Calculated properties

Calculations on CaGeN2 (I-42d) with PBEsol+D3(BJ) (remark: doubtful: it includes the strain energy of another functional's geometry) yield a formation enthalpy of -0.9 eV per atom. Calculations on In2GaPAs2 (Imm2) with MACE-MPA-0 (machine-learned potential) yield a formation enthalpy of -0.3 eV per atom. Experiment gives AlN (hexagonal, P63mc) a formation enthalpy of -318 kJ/mol (298.15 K). Calculations on AlN (aluminum nitride) (P6̄m2) with PET-OMat-S (machine-learned potential) (remark: doubtful: it includes the strain energy of another functional's geometry) yield a formation enthalpy of -1.0 eV per atom. Calculations on Mn2SeSO8 (Amm2) with PBE yield a formation enthalpy of -1.2 eV per atom. Calculations on GeSiO4 (C2221) with PBE+D3 (remark: doubtful: it includes the strain energy of another functional's geometry) yield a formation enthalpy of -2.0 eV per atom. With MACE-MPA-0 (machine-learned potential), we obtain for Al₅InSb₆ (aluminum indium antimonide) (P31m) a formation enthalpy of -0.2 eV per atom. With PBEsol, we obtain for K2Na4MnCl8 (I4/mmm) a formation enthalpy of -1.7 eV per atom. With WC, we obtain for NaLiZn₃Te₄ (sodium lithium zinc telluride) (P4̄3m) a formation enthalpy of -0.5 eV per atom. Calculations on ScIn₂Al₂GaN₆ (Cm) with PET-OMat-S (machine-learned potential) yield a formation enthalpy of -0.8 eV per atom. With PBE, we obtain for intermetallic K₂Ba₃Ca₃ (R3m) a formation enthalpy of 0.1 eV per atom. With PBE, we obtain for ScGe (scandium germanide) (Cmcm) (remark: doubtful: it includes the strain energy of another functional's geometry) a formation enthalpy of -0.8 eV per atom. Calculations on Cd4S3O (P-43m) with PBE+D3(BJ) yield a formation enthalpy of -0.8 eV per atom. With PBEsol, we obtain for CdTiPAs (R3m) a formation enthalpy of -0.2 eV per atom. With PBE+D3(BJ), we obtain for Al₃P₂As (P3m1) (remark: doubtful: it includes the strain energy of another functional's geometry) a formation enthalpy of -0.5 eV per atom. Calculations on Hf₃ZrPt₄Ge₄ (hafnium zirconium platinum germanide) (P4̄3m) with PBEsol yield a formation enthalpy of -1.0 eV per atom. Calculations on K₂AgSbCl₆ (Fm3̄m) with PET-OMAD-S (machine-learned potential) yield a formation enthalpy of -1.2 eV per atom.